Simulation summary

We ran r2SCAN meta-GGA on intermetallic Pt₃In₂ [Pnma, no. 62] and found that its rigidity modulus is 53 GPa and its E is 144 GPa. We ran r²SCAN+U on CuMgVO₄ (copper magnesium vanadium oxide) [Cmcm, no. 63] and found that its theoretical density is 4.38 g/cm^3 and its energy above the convex hull of competing phases is 20 meV/atom. When interstitial H in BeAlGe2AsTe [P3m1] is calculated with the study of a defect (r²SCAN+rVV10, against HSE06's band edges), the defect formation energy at mid-gap under the most favorable growth conditions is 1.34 eV. When KHf₂S₄ (potassium hafnium sulfide) [Pnma, no. 62] is calculated with r2SCAN meta-GGA, the rigidity modulus is 42 GPa and the E is 105 GPa. When Sr₂ThO₄ (strontium thorium oxide) [Pbam, no. 55] is calculated with r2SCAN meta-GGA, the theoretical density is 6.56 g/cm^3, the energy above the convex hull of competing phases is 28 meV/atom and the cohesive energy per atom is 6.46 eV per atom. When Cd₂Sn₃S₈ (cadmium tin sulfide) [R3̄m, no. 166] is calculated with HSE06+D3, the E_form is -0.51 eV per atom. We ran r2SCAN meta-GGA on Co8Se3S13 [P1] and found that its theoretical density is 5.32 g/cm^3, its energy above the convex hull of competing phases is 16 meV/atom, its cohesive energy per atom is 3.91 eV per atom and its DOS(EF) is 0.29 per eV per atom. When CrMn4Si2 [P4/nmm] is calculated with r2SCAN meta-GGA, the bulk modulus K is 128 GPa. When La2Ti3O9 [P2/m] is calculated with r2SCAN meta-GGA, the net magnetic moment μ is 0.00 μB/atom. We ran r2SCAN meta-GGA on the (001) surface of HfCd [P4/nmm] and found that its work function φ is 3.88 eV. When an Al₅Si₁₈C₂₀PN₄(101) slab [Pm, no. 6] is calculated with r2SCAN meta-GGA (remark: may be polar), the γ_surf is 3.34 J m⁻². We ran r2SCAN meta-GGA on CsZr₃Ta₆N₁₂ (cesium zirconium tantalum nitride) [P3̄1m, no. 162] and found that its weighted surface energy of the Wulff shape is 0.46 J m⁻², its proportion of the equilibrium particle surface occupied by the dominant facet type is 56 %, its equilibrium morphology flatness is 2.31, its degree of elongation of the equilibrium particle shape is 1, its sphericity of the equilibrium crystal shape is 0.76 and its energy of formation for a particle 5 nanometres in size is -1.120 eV per atom.